compound & space group & system & theory & result \\
\hline
orthorhombic YPtIn$_2$ & Cmcm & - & r2SCAN & mean absorption cross section per unit volume of a small sphere in water at wavelengths from 700 to 1350 nm 5.2 μm² per μm³; mean absorption cross section per unit volume of a small sphere in water at wavelengths from 400 to 700 nm 15.8 μm² per μm³ \\
trigonal AgAuTe$_2$ & P$\bar{3}$m1 & - & r²SCAN+rVV10 & mean absorption cross section per unit volume of a small sphere in water at wavelengths from 700 to 1350 nm 5.5 μm² per μm³; mean absorption cross section per unit volume of a small sphere in water at wavelengths from 400 to 700 nm 26.5 μm² per μm³ \\
trigonal Mg$_3$NiPt$_2$Sn$_3$ & P3m1 & - & r2SCAN & mean absorption cross section per unit volume of a small sphere in water at wavelengths from 700 to 1350 nm 3.0 μm² per μm³; mean absorption cross section per unit volume of a small sphere in water at wavelengths from 400 to 700 nm 35.7 μm² per μm³ \\
rhombohedral AuPd2Se3Te3 & R3, No. 146 & - & r²SCAN+rVV10 & mean absorption cross section per unit volume of a small sphere in water at wavelengths from 700 to 1350 nm 2.4 μm² per μm³; mean absorption cross section per unit volume of a small sphere in water at wavelengths from 400 to 700 nm 12.8 μm² per μm³ \\
C15 CaNi2 & Fd-3m & - & r2SCAN & mean absorption cross section per unit volume of a small sphere in water at wavelengths from 700 to 1350 nm 5.0 μm² per μm³; mean absorption cross section per unit volume of a small sphere in water at wavelengths from 400 to 700 nm 22.4 μm² per μm³ \\
NbCr2Al & P42/mmc & wavelength: 633, thickness: 10 & PBEsol & mean absorption cross section per unit volume of a small sphere in water at wavelengths from 700 to 1350 nm 2.9 μm² per μm³; imaginary part of the interband dielectric function averaged over 800–2500 nm 62.9 \\
rhombohedral LiNiSb & R$\bar{3}$m & wavelength: 633, thickness: 10 & PBEsol & mean absorption cross section per unit volume of a small sphere in water at wavelengths from 700 to 1350 nm 6.8 μm² per μm³; imaginary part of the interband dielectric function averaged over 800–2500 nm 26.6 \\
anti-CdCl2-type Y$_2$C & - & - & r²SCAN+rVV10 & mean absorption cross section per unit volume of a small sphere in water at wavelengths from 700 to 1350 nm 8.8 μm² per μm³; mean absorption cross section per unit volume of a small sphere in water at wavelengths from 400 to 700 nm 18.6 μm² per μm³ \\
tetragonal Zr$_2$Ir & I4/mcm & - & r²SCAN+rVV10 & mean absorption cross section per unit volume of a small sphere in water at wavelengths from 700 to 1350 nm 5.0 μm² per μm³; mean absorption cross section per unit volume of a small sphere in water at wavelengths from 400 to 700 nm 13.9 μm² per μm³ \\
ThRu2Si2 & I4/mmm & - & r2SCAN & mean absorption cross section per unit volume of a small sphere in water at wavelengths from 700 to 1350 nm 7.4 μm² per μm³; mean absorption cross section per unit volume of a small sphere in water at wavelengths from 400 to 700 nm 13.4 μm² per μm³ \\
Nb2Pd & Fmmm & wavelength: 633, thickness: 10 & PBEsol & mean absorption cross section per unit volume of a small sphere in water at wavelengths from 700 to 1350 nm 3.1 μm² per μm³; imaginary part of the interband dielectric function averaged over 800–2500 nm 50.9 \\
tetragonal CaBeAs$_2$ & I4/mmm & - & r2SCAN & mean absorption cross section per unit volume of a small sphere in water at wavelengths from 700 to 1350 nm 5.4 μm² per μm³; mean absorption cross section per unit volume of a small sphere in water at wavelengths from 400 to 700 nm 20.2 μm² per μm³ \\
Lu2Rh3Pt & R-3m & wavelength: 633, thickness: 10 & PBEsol & mean absorption cross section per unit volume of a small sphere in water at wavelengths from 700 to 1350 nm 3.6 μm² per μm³; imaginary part of the interband dielectric function averaged over 800–2500 nm 53.5 \\
orthorhombic PdSb$_2$ & Pnnm & - & r2SCAN & mean absorption cross section per unit volume of a small sphere in water at wavelengths from 700 to 1350 nm 4.1 μm² per μm³; mean absorption cross section per unit volume of a small sphere in water at wavelengths from 400 to 700 nm 10.8 μm² per μm³ \\
cubic TiReRuGa & F$\bar{4}$3m & - & r2SCAN & mean absorption cross section per unit volume of a small sphere in water at wavelengths from 700 to 1350 nm 7.1 μm² per μm³; mean absorption cross section per unit volume of a small sphere in water at wavelengths from 400 to 700 nm 7.3 μm² per μm³ \\
tetragonal TiRhPt$_2$ & P4/mmm & - & r2SCAN & mean absorption cross section per unit volume of a small sphere in water at wavelengths from 700 to 1350 nm 2.5 μm² per μm³; mean absorption cross section per unit volume of a small sphere in water at wavelengths from 400 to 700 nm 6.2 μm² per μm³ \\
Mg2NiPtSn2 & P-4m2 & - & r2SCAN & mean absorption cross section per unit volume of a small sphere in water at wavelengths from 700 to 1350 nm 3.7 μm² per μm³; mean absorption cross section per unit volume of a small sphere in water at wavelengths from 400 to 700 nm 32.4 μm² per μm³ \\
cubic ScRu$_3$C & Pm$\bar{3}$m & - & r2SCAN & mean absorption cross section per unit volume of a small sphere in water at wavelengths from 700 to 1350 nm 6.0 μm² per μm³; mean absorption cross section per unit volume of a small sphere in water at wavelengths from 400 to 700 nm 5.7 μm² per μm³ \\
orthorhombic BaGe & Cmcm & - & r2SCAN & mean absorption cross section per unit volume of a small sphere in water at wavelengths from 700 to 1350 nm 5.0 μm² per μm³; mean absorption cross section per unit volume of a small sphere in water at wavelengths from 400 to 700 nm 11.3 μm² per μm³ \\
orthorhombic SrPtCd$_2$ & Cmcm & - & r2SCAN & mean absorption cross section per unit volume of a small sphere in water at wavelengths from 700 to 1350 nm 5.8 μm² per μm³; mean absorption cross section per unit volume of a small sphere in water at wavelengths from 400 to 700 nm 23.4 μm² per μm³ \\
trigonal RePt$_6$Cu$_2$ & P$\bar{3}$m1 & - & r²SCAN+rVV10 & mean absorption cross section per unit volume of a small sphere in water at wavelengths from 700 to 1350 nm 2.4 μm² per μm³; mean absorption cross section per unit volume of a small sphere in water at wavelengths from 400 to 700 nm 12.1 μm² per μm³ \\
LiPdAlSi & F-43m & - & r2SCAN & mean absorption cross section per unit volume of a small sphere in water at wavelengths from 700 to 1350 nm 6.2 μm² per μm³; mean absorption cross section per unit volume of a small sphere in water at wavelengths from 400 to 700 nm 8.9 μm² per μm³ \\
orthorhombic Ni$_3$Zn$_5$ & Cmmm & - & r2SCAN & mean absorption cross section per unit volume of a small sphere in water at wavelengths from 700 to 1350 nm 5.5 μm² per μm³; mean absorption cross section per unit volume of a small sphere in water at wavelengths from 400 to 700 nm 18.0 μm² per μm³ \\
trigonal Pd$_2$Sb$_2$S$_5$ & P$\bar{3}$m1 & - & r2SCAN & mean absorption cross section per unit volume of a small sphere in water at wavelengths from 700 to 1350 nm 4.9 μm² per μm³; mean absorption cross section per unit volume of a small sphere in water at wavelengths from 400 to 700 nm 15.1 μm² per μm³ \\
LiMgNiGe & F-43m & - & r2SCAN & mean absorption cross section per unit volume of a small sphere in water at wavelengths from 700 to 1350 nm 14.6 μm² per μm³; mean absorption cross section per unit volume of a small sphere in water at wavelengths from 400 to 700 nm 10.5 μm² per μm³ \\
C15 Laves phase BaRh$_2$ & - & - & r2SCAN & mean absorption cross section per unit volume of a small sphere in water at wavelengths from 700 to 1350 nm 5.9 μm² per μm³; mean absorption cross section per unit volume of a small sphere in water at wavelengths from 400 to 700 nm 18.8 μm² per μm³ \\
CuAuGa8 & Cmmm & - & r2SCAN & mean absorption cross section per unit volume of a small sphere in water at wavelengths from 700 to 1350 nm 2.2 μm² per μm³; mean absorption cross section per unit volume of a small sphere in water at wavelengths from 400 to 700 nm 8.0 μm² per μm³ \\
tetragonal Ga$_4$Al$_6$Sn & I4/mmm & - & r2SCAN & mean absorption cross section per unit volume of a small sphere in water at wavelengths from 700 to 1350 nm 0.7 μm² per μm³; mean absorption cross section per unit volume of a small sphere in water at wavelengths from 400 to 700 nm 2.3 μm² per μm³ \\
Pd5CdAs & P4/mmm & - & r²SCAN+rVV10 & mean absorption cross section per unit volume of a small sphere in water at wavelengths from 700 to 1350 nm 4.5 μm² per μm³; mean absorption cross section per unit volume of a small sphere in water at wavelengths from 400 to 700 nm 17.4 μm² per μm³ \\
cubic LuMgRh$_2$ & Fm$\bar{3}$m & - & r²SCAN+rVV10 & mean absorption cross section per unit volume of a small sphere in water at wavelengths from 700 to 1350 nm 4.4 μm² per μm³; mean absorption cross section per unit volume of a small sphere in water at wavelengths from 400 to 700 nm 25.3 μm² per μm³ \\
1T-NiTe$_2$ & - & - & r²SCAN+rVV10 & mean absorption cross section per unit volume of a small sphere in water at wavelengths from 700 to 1350 nm 3.9 μm² per μm³; mean absorption cross section per unit volume of a small sphere in water at wavelengths from 400 to 700 nm 21.2 μm² per μm³ \\
orthorhombic SrCa$_2$Pt & Cmcm & - & r2SCAN & mean absorption cross section per unit volume of a small sphere in water at wavelengths from 700 to 1350 nm 7.5 μm² per μm³; mean absorption cross section per unit volume of a small sphere in water at wavelengths from 400 to 700 nm 44.7 μm² per μm³ \\